Computed values

Compound, Symmetry, Case, Theory, Remark, Result
CaLaS2, P4/mmm, -, r²SCAN+SOC, -, volume 24.5 Å³ per atom
CrPt5As, P4/mmm, "neutral Cr vacancy, 28-atom cell", r²SCAN, -, density of states within about 0.4 eV of the Fermi level 0.690 states/eV per atom; spin polarisation near the Fermi level 46.89 %; net spin moment of the cell 9.052 μB; largest spin moment on one atom 3.248 μB
Hf2Zr5NbN8, P2/m, "neutral Zr-on-Hf antisite, 32-atom cell", BEEF-vdW, -, density of states within about 0.4 eV of the Fermi level 0.327 states/eV per atom
TiPd2Zn3, P4mm, "Li substituting for Zn (next to 5 Pd, 1 Ti and 8 Zn), 1 in 12", HSE, doubtful, net spin moment of the cell 3.784 μB